DFT results

When a rutile cell of 16 TiO2 formula units with substitution of 1 Sb for Ti and 1 N for O (lowest-energy ordering among those sampled, stress-free cell, SG Fmm2) is calculated with r2SCAN+rVV10 (remark: not checked against measurements), the O-projected weight of the valence band edge is 0.65, the N-projected weight of the valence band edge is 0.24, the Ti-projected weight of the valence band edge is 0.10, the Ti weight at the conduction band minimum (CBM) is 0.90 and the O weight at the conduction band minimum (CBM) is 0.05.
We ran r2SCAN+rVV10 on perovskite-type NaTaO3 ((110) thin film at a biaxial misfit strain of -2%, Pnma symmetry) (remark: not checked against measurements) and found that its O-projected weight of the valence band edge is 0.98, its Ta weight at the conduction band minimum (CBM) is 0.95 and its O weight at the conduction band minimum (CBM) is 0.05.
We ran r2SCAN+rVV10 on a SrTiO3–CaTiO3 perovskite superlattice with (001) orientation (1 and 3 cation planes in turn, stress-free, space group Pmc21) (remark: not checked against measurements) and found that its O-projected weight of the valence band edge is 0.95 and its Ti weight at the conduction band minimum (CBM) is 0.94.
We ran r2SCAN+rVV10 on 8-formula-unit perovskite BaTiO3 supercell with 1 Bi_Ba and 1 K_Ba (lowest-energy configuration in the search, zero-stress geometry, symmetry Cm) (remark: not checked against measurements; functionals give different space groups) and found that its O-projected weight of the valence band edge is 0.99 and its Ti weight at the conduction band minimum (CBM) is 0.95.
When perovskite BaZrO3 with 1 Zn for Zr and 1 O vacancy in 8 formula units (lowest arrangement found, stress-free, space group Cm) is calculated with r2SCAN+rVV10 (remark: not checked against measurements; its symmetry isn't settled), the O-projected weight of the valence band edge is 0.78, the Zn-projected weight of the valence band edge is 0.19, the O weight at the conduction band minimum (CBM) is 0.39, the Zr weight at the conduction band minimum (CBM) is 0.23, the Zn weight at the conduction band minimum (CBM) is 0.20 and the Ba weight at the conduction band minimum (CBM) is 0.19.
When a SrTiO3–SrHfO3 perovskite superlattice with (110) orientation (2 then 2 cation planes per repeat, zero-stress cell, Pc (No. 7)) is calculated with r2SCAN+rVV10 (remark: not checked against measurements), the O-projected weight of the valence band edge is 0.96, the Ti weight at the conduction band minimum (CBM) is 0.83, the Hf weight at the conduction band minimum (CBM) is 0.09 and the O weight at the conduction band minimum (CBM) is 0.05.
When a SrTiO3-based perovskite alloy with 1 Ba on the Sr sublattice and 1 Zr on the Ti sublattice per 8 formula units (one quasi-random cell, stress-free, space group R3) is calculated with r2SCAN+rVV10 (remark: not checked against measurements), the O-projected weight of the valence band edge is 0.98, the Ti weight at the conduction band minimum (CBM) is 0.91 and the O weight at the conduction band minimum (CBM) is 0.06.
When anatase-phase TiO2 with vanadium substituting for 4 of the titanium atoms and 1 titanium vacancy in 16 formula units (minimum-energy configuration among those examined, symmetry C2, at zero applied stress) is calculated with r2SCAN+rVV10 (remark: not checked against measurements), the O-projected weight of the valence band edge is 0.97, the V weight at the conduction band minimum (CBM) is 0.51, the Ti weight at the conduction band minimum (CBM) is 0.35 and the O weight at the conduction band minimum (CBM) is 0.14.